crystal; space group; system; functional; result; experiment
LiI; I4/mmm; -; G0W0 with spin-orbit coupling; calculated energy gap 5.40 eV; LiI (NaCl structure, Fm-3m): band gap = 6.1 eV
Na2PrIO6; P2_1/c; -; HSE06 hybrid DFT; HSE06 BTE lattice thermal conductivity κL in the best-conducting direction at 300 K 1.28 W/(m·K); -
L12 Cu3Al; Pm-3m; -; r2SCAN meta-GGA; "Fermi velocity (RMS average) 11.92 10⁵ m/s; plasma frequency along the a axis 9.27 eV; ħω_p,b 9.27 eV; plasma frequency along the c axis 9.27 eV"; -
HgSnAs2; I-42d; -; HSE06 with spin-orbit coupling; E_inv (HSE06, negative for inverted bands) -0.84 eV; -
wurtzite BeTe; P6_3mc; wavelength: 355, thickness: 2000, diameter: 50, bias: 3, gap: HSE06, bands: semilocal; HSE06, with r²SCAN's spin-orbit correction; calculated bandgap of the photodiode absorber 2.44 eV; -
Mg4B6O13; I-43m; temperature: 300; r2SCAN meta-GGA; "four-phonon contribution to the total scattering rate of heat-carrying phonons at 300 K (BTE, r2SCAN) 3.4 %; thermal-conductivity-weighted median phonon mean free path at 300 K from r2SCAN BTE calculations 92.6 nm"; -
La2AcTa3O12; Cmc2_1; -; r2SCAN meta-GGA; calculated energy gap 3.83 eV; -
L12-ordered AgAu3; -; -; G0W0@r²SCAN; "hot-electron lifetime at 2 eV (G0W0) 16.4 fs; electron IMFP at 2 eV (G0W0) 25.2 nm; electron IMFP at 5 eV (G0W0) 4.6 nm; hot-hole lifetime at 2 eV (G0W0) 29.3 fs; inelastic mean free path (IMFP) of 2 eV holes from G₀W₀ 12.3 nm"; -
LiNb3O5F6; C2/c; (101) surface; r2SCAN meta-GGA; surface energy σ 0.32 J/m^2; -
rutile-type ZrO2; -; -; r²SCAN+rVV10; "pressure derivative of the average refractive index (dn/dP) -0.08 10⁻³ per GPa; maximum stress-optic constant C 14.5 per TPa; largest longitudinal-mode acousto-optic figure of merit 0.98 10⁻¹⁵ s³/kg; maximum Brillouin figure of merit n⁷p²/(ρv) 102.8 10⁻⁹ m² s/kg"; -
PtSiS; P213; (100) surface; r2SCAN meta-GGA; surface energy σ 1.26 J/m^2; -
BaSc3Te6; C2/m; -; r2SCAN meta-GGA; "density ρ 4.68 g cm⁻³; formation energy ΔEcp relative to the most competing phases 40 meV atom⁻¹; crystal binding energy relative to isolated atoms 4.25 eV/atom; total DOS at the Fermi energy 0.21 per eV per atom"; -
Na2TiMoO6; R3; -; r²SCAN+U; cell volume per atom 11.3 Å3/atom; -
ZrIBr; R3m; -; r2SCAN meta-GGA; "G 15 GPa; Young's modulus 37 GPa"; -
CuBeO2; P42/mmc; temperature: 300; r²SCAN+U; "four-phonon contribution to the total scattering rate of heat-carrying phonons at 300 K (BTE, r2SCAN+U) 3.7 %; Λ50 (r2SCAN+U phonon BTE, 300 K) 66.5 nm"; -
Al6Sb4O15; P3; -; r2SCAN meta-GGA; total magnetic moment per atom 0.00 μB per atom; -
PdAu3S8; P2/m; -; r2SCAN meta-GGA; "energy width of the hyperbolic regime 0.00 eV; metric chroma (C*) 13; L* 57; CIE a* 11; CIE 1976 colour parameter b* 6; minimum plasma energy over polarizations 2.00 eV"; -
Y3AlSi5(118) slab; I4_1md; -; GGA-PBEsol; surface energy σ 0.89 J/m^2; -
Sn3GeAs4; Pm-3m; -; r2SCAN meta-GGA; cell volume per atom 22.8 Å3/atom; -
Ni3InGa2; P-6m2; -; r2SCAN meta-GGA; electron-phonon resistivity at 300 K 7.4 μΩ-cm; -
Gd2SiB; Amm2; -; r2SCAN meta-GGA; "site magnetic moment (max.) 7.27 μB; magnetic polarization J 0.00 T; abs((N_↑ − N_↓)/(N_↑ + N_↓)) at EF 0.00 %; lowest energy among non-FM spin configurations, referenced to FM -13 meV per magnetic atom"; -
CdCl2(0001) slab; R-3m; -; r²SCAN+rVV10; ionization potential 8.32 eV; -
Si31C33; P3m1; -; r²SCAN, of the electrons alone, at long wavelengths; "double refraction 0.027; index of refraction (n) 2.578"; -
Cs2Tl2PdSn2Te9; P4_2/mcm; -; r²SCAN+rVV10; bulk modulus B 23 GPa; -
GdFeNi2; P6_3/mmc; -; r2SCAN meta-GGA; "density ρ 9.16 g cm⁻³; formation energy ΔEcp relative to the most competing phases 14 meV atom⁻¹; crystal binding energy relative to isolated atoms 4.74 eV/atom; total DOS at the Fermi energy 0.60 per eV per atom"; -
reidite (ZrSiO4); I41/a; -; r2SCAN meta-GGA; bulk modulus B 246 GPa; ZrSiO4 (phase not stated): bulk modulus = 228 GPa
SnGeO4; Cmmm; -; r2SCAN meta-GGA; E_f -1.79 eV/atom; -
Be2(NH3)B2N2F4(0001) slab; P3; -; r²SCAN+rVV10; surface energy σ 0.24 J/m^2; -
ZnAlON; Pmc2_1; -; r2SCAN meta-GGA; r2SCAN electronic dielectric constant 4.17; -
Zn2AsSe; P-4m2; -; G0W0@r²SCAN; "electron IMFP at 5 eV (G0W0) 2.6 nm; hot-hole lifetime at 2 eV (G0W0) 2.5 fs; inelastic mean free path (IMFP) of 2 eV holes from G₀W₀ 1.3 nm"; -
RbScS2; P6_3/mmc; -; r²SCAN+rVV10; E_f -2.02 eV/atom; -
Li4Si2H; Cmmm; -; r2SCAN meta-GGA; "density ρ 1.55 g cm⁻³; formation energy ΔEcp relative to the most competing phases -3 meV atom⁻¹; crystal binding energy relative to isolated atoms 2.88 eV/atom; total DOS at the Fermi energy 0.08 per eV per atom"; -